[r2SCAN meta-GGA] BiGaV2O8 [P-3m1]: gap slope with pressure = 11.1 meV/GPa, computed gap slope with log volume = -1.27 eV, hydrostatic bulk modulus = 115 GPa
[r2SCAN+rVV10] Rb2CuBr2Cl2 [Cmce]: gap slope with pressure = -136 meV/GPa, computed gap slope with log volume = 2.61 eV, computed least direct gap slope with log volume = 2.18 eV, log moment slope with log volume = 0.11, hydrostatic bulk modulus = 19.3 GPa
[r2SCAN+rVV10] RbCeNiS3 [Cmcm]: gap slope with pressure = -18.5 meV/GPa, computed gap slope with log volume = 0.59 eV, computed least direct gap slope with log volume = 0.61 eV, log moment slope with log volume = 0.89, hydrostatic bulk modulus = 31.8 GPa
[r2SCAN+rVV10] C14H11DyN2O11 [P-1] (remark: 4f levels left out): gap slope with pressure = -50.5 meV/GPa, computed gap slope with log volume = 1.18 eV, computed least direct gap slope with log volume = 0.75 eV, hydrostatic bulk modulus = 23.4 GPa
[r2SCAN+U+rVV10] CoSiF6·6H2O [P-1]: gap slope with pressure = -16.9 meV/GPa, computed gap slope with log volume = 0.31 eV, computed least direct gap slope with log volume = 0.29 eV, log moment slope with log volume = 0.00, hydrostatic bulk modulus = 18.3 GPa
[r2SCAN meta-GGA] Er5(BO3)2F9 [C2/c] (remark: 4f levels left out): gap slope with pressure = 65.0 meV/GPa, computed gap slope with log volume = -8.61 eV, computed least direct gap slope with log volume = -8.60 eV, hydrostatic bulk modulus = 133 GPa
[r2SCAN meta-GGA] Cr4Se3S3 [R3]: gap slope with pressure = -0.1 meV/GPa, computed gap slope with log volume = 0.01 eV, computed least direct gap slope with log volume = 0.01 eV, log moment slope with log volume = 0.45, hydrostatic bulk modulus = 66.6 GPa
[r2SCAN meta-GGA] Ge7Si9 [P1]: gap slope with pressure = -16.2 meV/GPa, computed gap slope with log volume = 1.39 eV, computed least direct gap slope with log volume = 1.05 eV, hydrostatic bulk modulus = 86.0 GPa